Calculated properties

When the reaction Hf(NMe2)4 → Hf(NMe2)3* + NMe2* (Hf(NMe2)4 = tetrakis(dimethylamido)hafnium) at a full inhibitor layer of acetic acid (bound by AcOH → C2H3O2* + ½ H2; 7.2 per nm²) on clean Pt(111) surface (1.67 nm² supercell) is calculated with rev-vdW-DF2//r2SCAN+rVV10 (remark: not checked against measurements; a surface atom is drawn up, over an unknown barrier; from a constrained structure, not a true saddle; the inhibitors move aside, over an unknown barrier), the apparent barrier (transition state vs. separated reactants) is 2.02 eV, the activation barrier from the adsorbed state is 2.48 eV and the transition-state energy difference between the inhibited and uninhibited surfaces (inhibited − uninhibited, each at its best site) is 4.58 eV.
We ran ωB97M-V//r2SCAN+rVV10 on the reaction AlH3(NMe3) → AlH3* + NMe3 (AlH3(NMe3) = trihydrido(trimethylamine)aluminium) at a full inhibitor layer of (dimethylamino)trimethylsilane (bound by SiMe3(NMe2) + H* → SiC3H9* + C2H7N; 2.8 per nm²), less one molecule per cell, on OH-terminated amorphous SiO2 (4.1 OH nm⁻²) (1.45 nm² supercell) (remark: not checked against measurements; from a constrained structure, not a true saddle; one patch of a glass that a learned potential made; the products lie above the transition state; the slab has a lower form) and found that its apparent barrier (transition state vs. separated reactants) is -0.16 eV and its transition-state energy difference between the inhibited and uninhibited surfaces (inhibited − uninhibited, each at its best site) is 0.10 eV.
When the reaction [C5H7O2]* + HfCp(OMe)3 → OMe* + [C5H7O2]Hf(C5H5)(OMe)2* (HfCp(OMe)3 = (cyclopentadienyl)trimethoxohafnium) at a full inhibitor layer of acetylacetone (enol) (bound by Hacac → C5H7O2* + ½ H2; 2.7 per nm²) on clean Cu(111) surface (1.48 nm² supercell) is calculated with rev-vdW-DF2//r2SCAN+rVV10 (remark: not checked against measurements; a higher saddle may lie on the way; an unconfirmed saddle), the apparent barrier (transition state vs. separated reactants) is 0.48 eV and the activation barrier from the adsorbed state is 0.93 eV.
When the reaction Mn(EtCp)2 → C14H17Mn* + H* (by C-H scission; Mn(EtCp)2 = bis(ethylcyclopentadienyl)manganese) on bare Ru(0001) (1.01 nm² cell) is calculated with optB88-vdW//r2SCAN+rVV10 (remark: r2SCAN+rVV10 missed its lab check on barriers; crowded by its periodic images; the gas's spin state is unsure), the apparent barrier (transition state vs. separated reactants) is -3.77 eV.